Relaxed structures from a DFT study of these cases:
- an O vacancy with added 2 H near the interface of amorphous SiO2 on β-Ga2O3(-201)
- an O vacancy near the interface of amorphous SiO2 on β-Ga2O3(-201)

They can include metastable forms and reference structures, such as a clean host or a free molecule. Learned potentials proposed many of the starting structures, and made any amorphous part.

A periodic cell (Ga60H2O155Si33, charge +2), relaxed in r2SCAN:
250
Lattice="10.5862 0 0 0.3246 10.5813 0 0 0 27.0751" pbc="T T T"
Ga 4.092 6.833 0.297
Ga 7.988 0.602 0.362
Ga 10.255 2.902 0.627
Ga 1.751 4.773 0.686
O 9.771 1.122 0.849
O 3.501 5.176 0.876
O 5.812 7.178 0.912
O 8.046 9.405 0.901
O 1.408 3.047 1.147
O 8.967 6.55 1.061
O 2.059 0.344 1.23
Ga 6.371 8.845 1.295
O 10.76 8.894 1.273
O 6.943 1.64 1.426
O 3.033 8.003 1.391
O 4.107 2.391 1.486
O 6.287 4.489 1.477
O 5.133 10.116 1.528
O 9.073 3.86 1.6
O 0.838 5.972 1.723
Ga 4.547 4.099 2.221
Ga 0.142 0.092 2.272
Ga 5.31 1.22 2.33
Ga 7.435 3.243 2.3
Ga 6.573 6.12 2.34
Ga 9.028 8.465 2.268
Ga 2.465 2.103 2.406
Ga 1.472 7.559 2.421
Ga 3.515 9.616 2.401
Ga 9.687 5.469 2.533
O 7.189 8.011 2.984
O 0.782 1.525 3.336
O 1.701 9.323 3.336
O 9.517 10.061 3.274
O 2.976 3.679 3.43
O 5.078 5.688 3.418
O 10.034 7.298 3.429
O 3.479 0.749 3.461
O 5.773 2.88 3.464
O 7.951 5.334 3.464
O 6.337 0.125 3.67
O 8.502 2.301 3.69
O 4.508 8.566 3.708
O 10.689 4.409 3.777
O 2.296 6.569 3.825
Ga 8.02 0.612 4.158
Ga 10.213 2.695 4.178
Ga 1.831 4.838 4.214
Ga 6.181 9.054 4.247
Ga 4.031 6.888 4.261
Ga 1.54 9.425 5.211
Ga 3.41 0.939 5.285
Ga 5.585 3.084 5.257
Ga 7.77 5.225 5.29
Ga 9.942 7.319 5.28
O 5.07 1.428 5.921
O 7.258 3.571 5.91
O 9.44 5.672 5.944
O 1.014 7.796 5.909
O 3.194 9.862 5.892
O 0.039 0.033 6.01
O 8.737 8.502 6.029
O 7.87 0.714 6.06
O 2.261 2.135 6.101
O 10.078 2.819 6.073
O 4.441 4.265 6.09
O 1.674 4.932 6.1
O 6.588 6.412 6.061
O 3.85 7.046 6.126
O 6.014 9.168 6.094
Ga 0.671 1.565 7.038
Ga 9.394 10.039 7.023
Ga 6.101 0.357 7.107
Ga 8.291 2.457 7.06
Ga 2.886 3.69 7.078
Ga 10.507 4.549 7.089
Ga 5.055 5.791 7.094
Ga 2.085 6.678 7.084
Ga 7.207 7.922 7.097
Ga 4.237 8.801 7.103
O 9.473 1.214 8.08
O 1.102 3.325 8.142
O 3.279 5.424 8.121
O 5.45 7.567 8.119
O 7.614 9.674 8.091
O 6.779 1.865 8.217
O 8.958 3.931 8.204
O 0.55 6.071 8.162
O 2.706 8.201 8.169
O 4.855 10.352 8.155
O 1.634 0.507 8.323
O 10.396 8.975 8.314
O 3.898 2.66 8.391
O 6.075 4.744 8.374
O 8.227 6.841 8.366
Ga 3.323 0.985 8.828
Ga 9.946 7.274 8.819
Ga 7.778 5.14 8.899
Ga 1.513 9.396 8.856
Ga 5.592 3.067 8.961
Ga 9.28 1.373 9.898
Ga 7.462 9.81 9.927
Ga 0.929 3.469 9.983
Ga 3.131 5.517 9.952
Ga 5.285 7.679 9.951
O 4.79 6.013 10.524
O 6.972 8.132 10.497
O 9.155 10.271 10.453
O 0.345 1.829 10.554
O 2.612 3.882 10.624
O 3.059 1.096 10.697
O 9.847 7.336 10.704
O 1.398 9.478 10.749
O 5.558 3.237 10.849
O 7.651 5.192 10.802
O 2.033 6.764 10.766
O 4.23 8.919 10.823
O 6.022 0.357 10.852
O 10.349 4.589 10.931
O 8.281 2.279 11.296
Ga 4.316 0.022 11.615
Ga 8.02 7.023 11.592
Ga 10.234 9.175 11.608
Ga 0.5 6.165 11.702
Ga 2.682 8.286 11.743
Ga 1.396 0.781 11.769
Ga 5.738 4.935 11.795
Ga 6.422 1.892 12.018
Ga 3.526 2.884 12.038
Ga 8.78 4.118 11.979
O 8.675 8.631 12.51
O 6.399 6.474 12.641
O 10.397 0.174 12.651
O 4.704 1.535 12.729
O 2.974 10.066 12.74
O 0.764 7.881 12.832
O 1.922 2.291 12.899
O 4.203 4.462 12.876
O 9.005 5.936 12.947
Ga 9.103 1.383 12.97
O 1.454 5.157 13.008
O 3.689 7.35 13.063
O 6.948 3.646 13.18
O 9.689 3.085 13.343
H 5.826 9.278 13.338
O 7.441 0.694 13.367
Ga 7.519 9.465 13.601
Ga 0.847 3.543 13.735
Ga 3.099 5.732 13.672
H 2.933 10.116 13.705
Ga 5.473 7.567 13.783
Si 8.453 6.538 14.43
Si 0.593 7.89 14.473
O 7.389 7.808 14.558
Si 6.984 3.837 14.848
O 0.944 9.393 14.937
O 9.794 7.253 15.03
O 7.816 5.223 15.148
O 1.684 6.84 15.051
O 0.74 4.191 15.439
O 4.813 7.243 15.415
O 7.661 2.511 15.496
O 5.501 3.965 15.516
O 9.262 0.363 15.587
O 3.149 5.15 15.667
Si 1.506 5.482 15.98
Si 0.492 10.434 16.11
O 1.153 1.135 16.283
Si 8.108 1.237 16.392
O 3.223 2.775 16.399
Si 4.178 4.072 16.431
Si 4.844 8.024 16.8
O 3.9 9.37 16.831
O 6.857 0.316 16.858
O 6.377 8.465 17.141
Si 2.112 2.006 17.304
O 0.929 5.951 17.374
O 0.502 9.523 17.424
O 8.914 1.701 17.694
O 4.459 4.55 17.949
O 4.223 7.118 17.996
Si 6.755 9.778 18.006
O 3.026 1.059 18.209
O 8.095 4.124 18.163
O 1.284 2.96 18.312
Si 3.804 10.112 18.298
O 9.121 6.418 18.69
Si 4.854 5.888 18.831
O 6.455 6.102 18.778
Si 10.739 6.269 18.776
O 5.361 10.118 18.815
Si 8.443 2.709 18.86
Si 0.984 9.201 18.949
O 8.004 9.521 19.001
Si 7.883 5.444 19.091
O 2.576 9.438 19.13
O 0.737 7.656 19.306
O 7.067 2.17 19.53
Si 0.614 3.436 19.734
O 0.525 5.049 19.742
O 9.71 2.811 19.849
O 10.544 10.11 19.821
O 4.288 5.895 20.337
Si 8.999 9.794 20.27
O 7.876 4.956 20.627
Si 6.92 1.549 21.038
O 1.422 3.036 21.045
O 8.082 0.443 21.104
O 5.46 0.892 21.247
O 9.106 8.548 21.296
O 3.294 10.295 21.724
Si 7.281 4.347 22.018
Si 4.373 5.591 21.953
O 7.309 2.729 22.062
Si 4.131 0.814 22.171
O 3.538 2.296 22.231
O 5.719 4.724 22.163
O 3.009 4.798 22.341
Si 2.326 3.335 22.353
O 0.877 8.796 22.536
Si 9.817 8.654 22.762
Si 2.154 9.784 22.828
O 4.496 6.882 22.927
O 8.256 4.919 23.16
O 1.178 0.587 23.321
O 9.262 10.004 23.488
O 9.309 7.345 23.569
O 4.594 0.468 23.678
O 1.43 3.108 23.711
O 3.06 9.192 24.026
Si 8.253 6.222 24.12
O 6.716 6.641 24.241
Si 0.892 1.735 24.395
Si 5.202 7.167 24.395
O 9.897 1.61 24.738
O 5.499 8.738 24.732
Si 4.398 9.89 24.658
Si 8.975 0.246 24.879
O 8.698 5.806 25.603
O 4.262 6.621 25.581
O 7.653 0.72 25.652
O 1.626 1.455 25.834
O 9.91 9.707 25.91
O 4.06 10.513 26.118
O 0.229 7.232 26.317
O 1.794 9.388 26.337
Si 2.237 0.192 26.663
O 10.696 4.641 26.718
Si 0.361 8.789 26.688
Si 9.769 6.05 26.756

A periodic cell (Ga60H2O155Si33, charge +2), relaxed in r2SCAN:
250
Lattice="10.5862 0 0 0.3246 10.5813 0 0 0 27.0751" pbc="T T T"
Ga 4.1 6.838 0.291
Ga 7.998 0.606 0.357
Ga 10.265 2.905 0.621
Ga 1.76 4.776 0.68
O 9.78 1.125 0.844
O 3.509 5.18 0.871
O 5.82 7.184 0.903
O 8.055 9.41 0.897
O 1.418 3.05 1.141
O 8.973 6.553 1.057
O 2.067 0.342 1.226
Ga 6.38 8.851 1.289
O 10.768 8.893 1.27
O 6.952 1.646 1.417
O 3.044 8.007 1.388
O 4.114 2.396 1.478
O 6.295 4.494 1.466
O 5.142 10.121 1.523
O 9.082 3.865 1.59
O 0.846 5.977 1.714
Ga 4.556 4.105 2.211
Ga 0.153 0.096 2.266
Ga 5.319 1.226 2.321
Ga 7.444 3.25 2.289
Ga 6.583 6.125 2.329
Ga 9.037 8.47 2.265
Ga 2.474 2.108 2.402
Ga 1.48 7.564 2.414
Ga 3.525 9.621 2.396
Ga 9.696 5.474 2.527
O 7.198 8.017 2.978
O 0.791 1.53 3.331
O 1.711 9.328 3.33
O 9.527 10.067 3.268
O 2.986 3.685 3.425
O 5.087 5.694 3.409
O 10.044 7.302 3.423
O 3.488 0.756 3.455
O 5.782 2.887 3.452
O 7.959 5.339 3.452
O 6.346 0.132 3.661
O 8.511 2.308 3.681
O 4.518 8.574 3.704
O 10.699 4.413 3.768
O 2.303 6.575 3.819
Ga 8.028 0.62 4.147
Ga 10.222 2.702 4.17
Ga 1.839 4.844 4.208
Ga 6.192 9.061 4.242
Ga 4.04 6.895 4.25
Ga 5.592 3.097 5.243
Ga 1.554 9.431 5.203
Ga 3.422 0.951 5.279
Ga 7.776 5.24 5.278
Ga 9.952 7.326 5.275
O 5.081 1.442 5.912
O 7.264 3.586 5.894
O 9.448 5.678 5.932
O 1.023 7.806 5.903
O 3.204 9.875 5.887
O 0.056 0.039 6.006
O 7.883 0.724 6.048
O 6.596 6.435 6.037
O 8.749 8.513 6.019
O 2.268 2.147 6.089
O 10.087 2.828 6.065
O 4.45 4.276 6.082
O 1.676 4.941 6.095
O 3.856 7.059 6.115
O 6.029 9.185 6.087
Ga 0.689 1.573 7.028
Ga 8.302 2.473 7.038
Ga 9.408 10.043 7.009
Ga 6.115 0.369 7.098
Ga 2.889 3.702 7.067
Ga 10.51 4.562 7.088
Ga 5.063 5.814 7.074
Ga 2.089 6.691 7.08
Ga 7.22 7.935 7.09
Ga 4.247 8.816 7.096
O 9.49 1.22 8.053
O 1.103 3.332 8.139
O 3.281 5.432 8.106
O 5.463 7.586 8.101
O 7.635 9.693 8.088
O 4.87 10.366 8.145
O 6.79 1.886 8.197
O 8.962 3.94 8.196
O 0.551 6.088 8.158
O 2.715 8.215 8.162
O 1.645 0.523 8.335
O 6.091 4.776 8.344
O 8.245 6.853 8.349
O 10.402 8.992 8.323
O 3.897 2.667 8.377
Ga 3.343 0.989 8.844
Ga 9.954 7.29 8.839
Ga 5.594 3.101 8.901
Ga 7.791 5.16 8.899
Ga 1.522 9.407 8.859
Ga 9.309 1.373 9.854
Ga 3.121 5.532 9.934
Ga 5.298 7.707 9.934
Ga 7.489 9.817 9.928
Ga 0.937 3.475 9.981
O 4.779 6.044 10.489
O 6.992 8.138 10.471
O 9.17 10.301 10.486
O 0.347 1.838 10.575
O 2.622 3.891 10.614
O 3.095 1.097 10.712
O 2.018 6.781 10.733
O 9.841 7.357 10.724
O 6.049 0.388 10.833
O 5.562 3.304 10.789
O 7.653 5.213 10.797
O 4.242 8.95 10.793
O 1.404 9.485 10.757
O 10.361 4.608 10.911
O 8.295 2.298 11.246
Ga 8.001 7.052 11.647
Ga 4.363 0.017 11.658
Ga 0.511 6.175 11.705
Ga 2.697 8.296 11.704
Ga 10.22 9.161 11.654
Ga 1.434 0.763 11.76
Ga 5.715 4.996 11.77
Ga 6.411 1.984 11.883
Ga 3.523 2.905 12.042
Ga 8.793 4.168 11.97
O 8.631 8.675 12.542
O 6.38 6.496 12.634
O 10.433 0.164 12.667
O 4.755 1.583 12.709
O 3.007 10.075 12.745
Ga 9.179 1.424 12.806
O 0.752 7.863 12.842
O 1.934 2.29 12.895
O 4.214 4.481 12.869
O 9.012 5.911 12.949
O 1.483 5.16 12.996
O 3.676 7.366 13.013
O 6.96 3.597 13.172
O 7.485 0.735 13.35
O 9.708 3.099 13.309
Ga 7.241 9.287 13.559
Ga 0.867 3.556 13.724
Ga 3.127 5.764 13.694
Ga 5.445 7.708 13.73
H 2.958 10.106 13.711
H 7.254 1.248 14.162
Si 8.512 6.432 14.49
Si 0.625 7.831 14.486
O 7.477 7.651 14.651
Si 6.997 3.765 14.837
O 1.773 6.813 15.043
O 0.947 9.339 14.951
O 9.899 7.087 15.067
O 7.934 5.054 15.167
O 7.586 2.324 15.42
O 0.767 4.179 15.435
O 4.787 7.234 15.355
O 5.532 3.909 15.532
O 9.266 0.288 15.66
O 3.183 5.099 15.694
Si 1.547 5.459 15.986
Si 0.509 10.373 16.132
O 1.17 1.078 16.3
O 3.25 2.719 16.422
Si 8.123 1.153 16.453
Si 4.205 4.018 16.45
Si 4.831 7.979 16.76
O 3.89 9.33 16.844
O 6.859 0.27 16.928
O 6.359 8.416 17.133
Si 2.13 1.95 17.319
O 0.964 5.944 17.374
O 0.537 9.46 17.443
O 8.922 1.729 17.698
O 4.216 7.05 17.947
O 4.506 4.493 17.966
Si 6.744 9.698 18.034
O 3.034 1.003 18.235
O 8.078 4.116 18.165
O 1.292 2.909 18.317
Si 3.806 10.053 18.319
O 9.14 6.391 18.681
Si 4.866 5.859 18.822
O 6.464 6.107 18.793
Si 10.758 6.239 18.773
O 5.357 10.04 18.85
Si 8.437 2.714 18.878
Si 0.995 9.154 18.975
O 7.999 9.443 19.023
Si 7.89 5.44 19.093
O 2.586 9.384 19.165
O 0.745 7.613 19.342
O 7.067 2.157 19.538
Si 0.623 3.401 19.733
O 0.543 5.012 19.728
O 10.542 10.072 19.824
O 9.71 2.8 19.858
O 4.292 5.884 20.326
Si 8.999 9.753 20.279
O 7.891 4.939 20.626
Si 6.927 1.528 21.043
O 1.426 3.007 21.048
O 8.085 0.417 21.093
O 5.469 0.871 21.252
O 9.109 8.518 21.315
O 3.301 10.283 21.729
Si 4.38 5.578 21.941
Si 7.29 4.331 22.016
O 7.32 2.711 22.064
Si 4.137 0.8 22.173
O 3.552 2.286 22.224
O 5.727 4.709 22.151
Si 2.337 3.32 22.349
O 3.016 4.785 22.329
O 0.883 8.781 22.546
Si 9.825 8.639 22.777
Si 2.161 9.771 22.833
O 4.504 6.867 22.918
O 8.261 4.907 23.16
O 1.185 0.574 23.322
O 9.271 9.997 23.49
O 9.315 7.334 23.59
O 4.595 0.464 23.683
O 1.446 3.097 23.71
O 3.068 9.178 24.029
Si 8.255 6.207 24.125
O 6.717 6.622 24.242
Si 0.904 1.726 24.393
Si 5.206 7.157 24.387
O 9.908 1.608 24.736
O 5.511 8.729 24.717
Si 4.407 9.878 24.657
Si 8.983 0.245 24.876
O 7.661 0.722 25.646
O 8.697 5.787 25.608
O 4.262 6.623 25.575
O 1.641 1.447 25.83
O 9.916 9.71 25.912
O 4.071 10.495 26.121
O 0.227 7.232 26.309
O 1.799 9.382 26.334
Si 2.247 0.183 26.661
O 10.707 4.642 26.712
Si 0.365 8.786 26.685
Si 9.774 6.046 26.753

A periodic cell (Ga60H2O155Si33, charge +1, net moment 1 μB), relaxed in r2SCAN:
250
Lattice="10.5862 0 0 0.3246 10.5813 0 0 0 27.0751" pbc="T T T"
Ga 4.105 6.849 0.294
Ga 8 0.61 0.367
Ga 10.267 2.909 0.633
Ga 1.764 4.78 0.686
O 9.785 1.128 0.845
O 3.516 5.184 0.855
O 5.826 7.19 0.902
O 8.055 9.413 0.899
O 1.427 3.048 1.127
O 8.973 6.556 1.057
O 2.073 0.342 1.221
Ga 6.382 8.856 1.311
O 10.772 8.895 1.271
O 6.949 1.654 1.415
O 3.045 8.013 1.384
O 4.119 2.398 1.478
O 6.297 4.496 1.464
O 5.142 10.127 1.524
O 9.079 3.874 1.584
O 0.845 5.989 1.703
Ga 4.559 4.108 2.216
Ga 0.158 0.096 2.272
Ga 5.321 1.23 2.332
Ga 7.445 3.254 2.299
Ga 6.586 6.126 2.33
Ga 9.04 8.473 2.269
Ga 2.478 2.111 2.403
Ga 1.487 7.565 2.423
Ga 3.53 9.623 2.407
Ga 9.698 5.48 2.535
O 7.204 8.016 2.98
O 0.796 1.536 3.321
O 1.716 9.33 3.33
O 9.531 10.069 3.264
O 2.985 3.693 3.413
O 5.087 5.696 3.403
O 10.047 7.303 3.423
O 3.492 0.759 3.456
O 5.783 2.889 3.456
O 7.959 5.337 3.452
O 6.359 0.123 3.649
O 8.524 2.301 3.665
O 10.714 4.407 3.749
O 4.533 8.564 3.693
O 2.318 6.567 3.808
Ga 8.035 0.619 4.157
Ga 10.228 2.702 4.178
Ga 1.846 4.843 4.224
Ga 4.049 6.893 4.268
Ga 6.2 9.06 4.255
Ga 1.551 9.434 5.213
Ga 3.421 0.948 5.289
Ga 5.59 3.098 5.255
Ga 7.774 5.244 5.286
Ga 9.948 7.333 5.283
O 5.089 1.432 5.894
O 7.272 3.579 5.875
O 9.455 5.675 5.911
O 1.03 7.799 5.885
O 3.213 9.863 5.868
O 0.049 0.045 5.993
O 7.884 0.726 6.044
O 6.59 6.432 6.041
O 8.74 8.52 6.007
O 2.267 2.151 6.082
O 10.091 2.831 6.059
O 4.441 4.281 6.076
O 1.677 4.945 6.098
O 3.857 7.056 6.123
O 6.027 9.179 6.09
Ga 0.686 1.575 7.035
Ga 8.299 2.476 7.044
Ga 9.403 10.049 7.021
Ga 6.111 0.371 7.109
Ga 2.891 3.7 7.085
Ga 10.508 4.57 7.095
Ga 5.06 5.805 7.099
Ga 2.083 6.694 7.094
Ga 7.216 7.938 7.102
Ga 4.242 8.811 7.111
O 9.495 1.227 8.049
O 1.111 3.338 8.131
O 3.277 5.433 8.114
O 5.461 7.576 8.115
O 7.633 9.694 8.085
O 4.859 10.366 8.122
O 6.787 1.888 8.177
O 8.959 3.954 8.17
O 0.537 6.101 8.151
O 2.702 8.22 8.153
O 1.656 0.509 8.309
O 6.092 4.744 8.341
O 8.247 6.848 8.331
O 10.41 8.983 8.299
O 3.913 2.655 8.372
Ga 3.343 0.984 8.851
Ga 7.785 5.16 8.901
Ga 9.942 7.3 8.86
Ga 1.516 9.409 8.878
Ga 5.604 3.074 8.958
Ga 9.314 1.398 9.863
Ga 7.48 9.843 9.94
Ga 0.957 3.48 9.983
Ga 3.131 5.532 9.955
Ga 5.312 7.681 9.963
O 9.181 10.301 10.446
O 0.385 1.832 10.534
O 4.801 6.008 10.489
O 7.005 8.15 10.466
O 2.642 3.881 10.607
O 5.989 0.418 10.738
O 3.086 1.082 10.705
O 2.016 6.785 10.73
O 9.82 7.392 10.737
O 5.562 3.248 10.832
O 7.657 5.23 10.776
O 4.223 8.933 10.763
O 1.393 9.482 10.76
O 10.381 4.641 10.868
O 8.328 2.383 11.154
Ga 4.687 10.576 11.639
Ga 0.496 6.201 11.704
Ga 7.985 7.097 11.683
Ga 2.697 8.295 11.718
Ga 10.197 9.207 11.675
Ga 1.431 0.776 11.766
Ga 5.746 4.936 11.788
Ga 8.807 4.167 11.902
Ga 6.447 1.898 11.991
Ga 3.554 2.876 12.033
O 6.374 6.48 12.592
O 8.62 8.713 12.603
O 10.436 0.206 12.66
O 4.726 1.533 12.718
O 2.991 10.06 12.735
Ga 9.142 1.451 12.82
O 0.732 7.874 12.844
O 1.941 2.302 12.886
O 4.21 4.461 12.866
O 9.012 5.919 12.926
O 1.473 5.177 12.987
O 3.684 7.357 13.014
O 7.512 0.778 13.119
O 6.934 3.627 13.15
O 9.715 3.133 13.268
Ga 0.864 3.565 13.7
Ga 3.13 5.755 13.656
Ga 5.525 7.684 13.736
H 2.978 10.084 13.701
Ga 7.494 9.551 13.806
Si 8.472 6.421 14.457
Si 0.582 7.84 14.484
O 7.407 7.621 14.578
Si 6.987 3.748 14.817
O 0.898 9.349 14.953
H 6.61 10.057 14.952
O 1.725 6.831 15.05
O 9.834 7.12 15.056
O 7.907 5.058 15.15
O 0.761 4.18 15.42
O 4.791 7.282 15.359
O 7.611 2.391 15.461
O 5.509 3.91 15.509
O 9.186 0.244 15.657
O 3.171 5.119 15.669
Si 1.533 5.466 15.965
Si 0.446 10.381 16.126
O 1.105 1.094 16.292
Si 8.066 1.179 16.427
O 3.212 2.732 16.402
Si 4.184 4.024 16.417
Si 4.83 8.016 16.763
O 3.868 9.351 16.857
O 6.811 0.374 17.058
O 6.347 8.471 17.164
Si 2.087 1.964 17.292
O 0.959 5.928 17.37
O 0.501 9.473 17.444
O 8.934 1.71 17.672
O 4.474 4.503 17.94
O 4.218 7.073 17.947
Si 6.704 9.75 18.083
O 2.981 1.017 18.221
O 8.086 4.101 18.165
O 1.272 2.934 18.303
Si 3.767 10.071 18.326
O 9.125 6.393 18.656
Si 4.856 5.861 18.794
O 6.456 6.087 18.764
Si 10.742 6.239 18.754
Si 8.449 2.688 18.851
O 5.303 10.059 18.893
Si 0.963 9.16 18.967
Si 7.884 5.432 19.072
O 7.946 9.449 19.083
O 2.549 9.399 19.174
O 0.722 7.615 19.329
O 7.085 2.147 19.544
Si 0.609 3.411 19.721
O 0.512 5.021 19.73
O 10.516 10.069 19.833
O 9.707 2.787 19.854
O 4.298 5.88 20.31
Si 8.979 9.757 20.303
O 7.888 4.963 20.618
O 1.418 3.026 21.039
O 8.097 0.426 21.136
Si 6.945 1.54 21.053
O 5.488 0.879 21.273
O 9.1 8.52 21.338
O 3.314 10.286 21.726
Si 4.385 5.585 21.924
Si 7.296 4.35 22.005
O 7.33 2.732 22.067
O 5.731 4.719 22.149
Si 4.141 0.814 22.167
O 3.552 2.299 22.188
Si 2.338 3.331 22.331
O 3.02 4.795 22.321
O 0.89 8.784 22.544
Si 9.833 8.644 22.787
Si 2.167 9.778 22.823
O 4.509 6.873 22.905
O 8.268 4.925 23.151
O 1.186 0.583 23.301
O 9.289 10.003 23.505
O 9.328 7.341 23.608
O 4.568 0.503 23.694
O 1.461 3.1 23.702
O 3.068 9.189 24.024
Si 8.262 6.214 24.129
O 6.723 6.63 24.242
Si 0.922 1.727 24.387
Si 5.213 7.173 24.372
Si 4.409 9.888 24.648
O 9.929 1.612 24.744
O 5.526 8.75 24.663
Si 8.998 0.255 24.888
O 8.698 5.785 25.611
O 4.271 6.661 25.57
O 7.675 0.738 25.652
O 1.674 1.435 25.811
O 9.92 9.717 25.924
O 4.083 10.47 26.127
O 0.223 7.236 26.304
O 1.801 9.379 26.329
Si 2.259 0.174 26.661
O 10.711 4.645 26.712
Si 0.368 8.787 26.69
Si 9.777 6.047 26.759
